{"formula": "CdMg5S5Se", "sg": "P3m1", "xc": "optB86b-vdW", "reciprocal of the direction-averaged inverse hole effective mass [m0]": 0.683}
{"formula": "HgCd2MgS2Se2", "sg": "Pm, #6", "xc": "HSEsol+SOC", "reciprocal of the direction-averaged inverse hole effective mass [m0]": 0.321, "highest Γ-point phonon frequency of the simulation cell [1/cm]": 339.5, "mixing energy relative to Cd3HgS2Se2 and Mg3HgS2Se2 in the Pmm2 structure [meV atom⁻¹]": 0.378}